First-principles data

ZrBa2S2Te2 (space group I4/mmm), uniaxially strained by +3% along [001], zero transverse strain
functional: mBEEF
strain energy per atom: 4.557 meV atom⁻¹
axial stress under uniaxial loading (tensile positive): 1.512 GPa

CdPb3Se4 (space group P4/mmm), +1% equibiaxial strain in (100)
functional: GFN1-xTB (tight binding)
strain energy per atom: 1.909 meV atom⁻¹
mean in-plane stress σ∥ (positive = tensile): 1.191 GPa

As4S3Te3, sheet, +3% biaxial strain in its plane
functional: MACE-MPA-0 (machine-learned potential)
strain energy per atom: 5.814 meV atom⁻¹
avg. in-plane σ2D (tension > 0): 1.034 N/m

L10 PtCo (space group P4/mmm), -2.25% equibiaxial strain in (001)
functional: MEAM (force field)
strain energy per atom: 14.36 meV atom⁻¹
mean in-plane stress σ∥ (positive = tensile): -7.835 GPa

Zn2V3MnO8 (space group R-3m), +0.75% biaxial strain in the (0001) plane
functional: MACE-MPA-0 (machine-learned potential)
strain energy per atom: 1.028 meV atom⁻¹
mean in-plane stress σ∥ (positive = tensile): 1.937 GPa

Au2Cu2Ni5 (space group Immm), -2% equibiaxial strain in (001)
functional: PET-OMat-S (machine-learned potential)
strain energy per atom: 8.203 meV atom⁻¹
mean in-plane stress σ∥ (positive = tensile): -5.174 GPa

tetragonal calcium titanium oxide, [110] axis strained uniaxially by +0.75%
functional: SOGGA11
strain energy per atom: 0.334 meV atom⁻¹
axial stress under uniaxial loading (tensile positive): 1.816 GPa

ordered In0.5Ga0.5S0.5Se0.5 (space group R3m), -0.8% equibiaxial strain in (0001)
functional: rVV10
strain energy per atom: 0.947 meV atom⁻¹
mean in-plane stress σ∥ (positive = tensile): -0.733 GPa

TiS3 (space group P21/m), +4.5% shear strain between [010] and [001]
functional: DFT (LDA)
strain energy per atom: 3.023 meV atom⁻¹
shear component of the stress tensor: 1.219 GPa

Al4CO4 (aluminium tetraoxycarbide) (space group Cmc21), [001] axis strained uniaxially by +1.5%
functional: DFT-r2SCAN
strain energy per atom: 1.378 meV atom⁻¹
axial stress under uniaxial loading (tensile positive): 2.536 GPa

Ca8Pd6CuAg (space group Fmm2), -1.5% biaxial strain in the (100) plane
functional: CHGNet 0.3.0 (machine-learned potential)
strain energy per atom: 1.412 meV atom⁻¹
mean in-plane stress σ∥ (positive = tensile): -0.604 GPa

Ga2Ca2O5 (space group Ima2), [010] axis strained uniaxially by -1.2%
functional: PET-OMAD-S (machine-learned potential)
strain energy per atom: 0.926 meV atom⁻¹
axial stress under uniaxial loading (tensile positive): -2.057 GPa

NiCo3Pt (space group R3m), [010] axis strained uniaxially by +0.75%
functional: PET-OMat-S (machine-learned potential)
strain energy per atom: 0.619 meV atom⁻¹
axial stress under uniaxial loading (tensile positive): 2.109 GPa

YPd6Sb (space group P4/mmm), -1.2% uniaxial strain along [001]
functional: PET-MAD-S 1.6 (machine-learned potential)
strain energy per atom: 0.786 meV atom⁻¹
axial stress under uniaxial loading (tensile positive): -1.273 GPa

4H-zinc(II) sulfide (space group P63mc), [0001] axis strained uniaxially by +2%
functional: Stillinger-Weber (force field)
strain energy per atom: 1.525 meV atom⁻¹
axial stress under uniaxial loading (tensile positive): 1.256 GPa

CdKRbO2 (space group I4mm), +3% equibiaxial strain in (001)
functional: revTPSS
strain energy per atom: 4.146 meV atom⁻¹
mean in-plane stress σ∥ (positive = tensile): 1.004 GPa

anatase TiO2 (space group I41/amd), -1% biaxial strain in the (001) plane
functional: Buckingham (force field)
strain energy per atom: 3.091 meV atom⁻¹
mean in-plane stress σ∥ (positive = tensile): -4.408 GPa

monoclinic barium bismuth oxide (space group C2/m), +3.6% shear deformation between [010] and [100]
functional: DFT-r2SCAN
strain energy per atom: 2.326 meV atom⁻¹
shear component of the stress tensor: 1.280 GPa

AlFe2Ti (space group P4/mmm), -0.75% equibiaxial strain in (100)
functional: PET-OMat-S (machine-learned potential)
strain energy per atom: 1.331 meV atom⁻¹
mean in-plane stress σ∥ (positive = tensile): -2.352 GPa

NbTaN (space group Cm), -1.5% equibiaxial strain in (001)
functional: DFT-PBEsol
remark: doubtful
strain energy per atom: 8.922 meV atom⁻¹

In2PdNi (space group Pmm2), +1% (001) biaxial strain, out-of-plane dimension fixed
functional: MACE-MPA-0 (machine-learned potential)
strain energy per atom: 2.530 meV atom⁻¹
mean in-plane stress σ∥ (positive = tensile): 2.334 GPa

Ir8Te5S7 (space group P1), -2.4% biaxial strain in the (001) plane
functional: DFT-PBEsol
strain energy per atom: 22.60 meV atom⁻¹
mean in-plane stress σ∥ (positive = tensile): -8.345 GPa

Fe3Ta2Zr (space group P4/mmm), +2.4% equibiaxial strain in (001)
functional: PET-OMat-S (machine-learned potential)
strain energy per atom: 14.14 meV atom⁻¹
mean in-plane stress σ∥ (positive = tensile): 6.144 GPa

Ba4Sr3MgGe4 (space group Pm), +2.25% biaxial strain in the (001) plane, other dimensions held
functional: DFT-HSE06
remark: doubtful: two programs disagree under PBEsol
strain energy per atom: 7.209 meV atom⁻¹